- triclinic Ag3AuAl4S2Te6 (P1, No. 1): HSE06 (remark: doubtful: it includes the strain energy of another functional's geometry) ΔHf -0.54 eV atom⁻¹